With PBEsol, we obtain for NiBiP (Pca21) a lattice parameter a of 6.004 Å, a lattice constant b of 5.851 Å, a c of 6.076 Å, a density ρ of 9.293 g/cm³, an average distance from each atom to its closest neighbor of 2.377 Å and a minimum distance between any two atoms of 2.235 Å.
Calculations on the (010) surface of GeSiN2O (Cm) (8.9 Å film) with HSEsol yield an ionization energy of 7.52 eV.
With PBE+D3(BJ), we obtain for CdSnS2 (R3m) a lattice parameter a of 4.064 Å, a c of 22.55 Å, a density ρ of 4.561 g/cm³, an average distance from each atom to its closest neighbor of 2.547 Å and a mean interlayer spacing ⟨d⟩ of 7.516 Å.
Calculations on rhombohedral cesium sodium cobalt fluoride (Cs2NaCoF6) (R-3m) with PBE0 yield a largest atomic spin magnetic moment of 3.309 μB.